First-principles data

rock-salt lead selenide (space group Fm-3m, no. 225), interstitial C (Cᵢ) | r2SCAN+rVV10 | Bader charge on C for defect charge state q = +4: -0.50 e | Bader charge on C for defect charge state q = +2: -0.61 e | Bader charge on C for defect charge state q = +1: -0.82 e | Bader charge on C for defect charge state q = -1: -1.01 e